We ran LDA on Cd₂SSe (#129) (remark: doubtful: it includes the strain energy of another functional's geometry) and found that its formation enthalpy is -0.5 eV/atom. When AlInScN₃ (#44) is calculated with HSE06, the computed min. direct gap is 3.356 eV. When Ti3Co3Si2Ge (P-6) (-1% biaxial strain in the (0001) plane) is calculated with PBEsol, the volume per atom is 13 Å3/atom. When InAl2N3 (Cm) (-2.4% biaxial strain in the (010) plane) is calculated with PBE+D4, the computed min. direct gap is 2.049 eV. We ran r²SCAN on ZnMgO₂ (#160) (+2.4% biaxial strain in the (0001) plane, other dimensions held) (remark: without LO-TO splitting) and found that its ω_max(Γ) is 527 1/cm. We ran HSE06 on diamond cubic Si (Fd-3m) (at 3 GPa) and found that its computed min. direct gap is 3.389 eV. Measurements on Si (diamond, Fd-3m) at ambient pressure find a smallest direct gap of 3.4 eV (approximate). We ran PBE on TiGeO4 (F-43m) and found that its volume per atom is 23 Å3/atom. We ran PBEsol on Bh PtCo (#187) (at 4 GPa) and found that its lattice constant a is 2.667 Å, its c is 4.179 Å, its mass density is 16.39 g/cm³, its nearest-neighbor distance averaged over all atoms is 2.595 Å and its d_min(Pt–any atom) is 2.595 Å. Measurements on PtCo (phase not stated) at ambient pressure find a density of 15.74 g/cm³ (annealed, partially ordered). We ran PBEsol on Al₂YScN₄ (#10) (remark: without LO-TO splitting) and found that its ω_max(Γ) is 676 1/cm. We ran PBE on a 2D sheet of Mo₂SSe₃ (+0.8% uniaxial strain along a shortest lattice vector) and found that its computed min. direct gap is 1.447 eV. We ran rSCAN on a 2D sheet of GST124 (GeSb₂Te₄) (remark: doubtful) and found that its IP is 4.7 eV. When BiTiBaNaO₆ (#216) is calculated with PBE, the frequency of the lowest Γ-point optical mode (negative values denote imaginary frequencies) is -104.4 1/cm.